Computed values

Si dangling bond back-bonded to two Si and one O near the HfSiO4/Si(001) interface, 0.7 Å into the Si from interface 1, the upper (001) face of Si against HfSiO4, total charge 0, reaction: Si-H + HCl → Si-Cl + H2 by r²SCAN+rVV10 (remark: one path at one site in one model; the products have a lower arrangement; not checked against measurements) → final-state energy minus the summed energies of the separate neutral passivated site and gas-phase HCl molecule -0.13 eV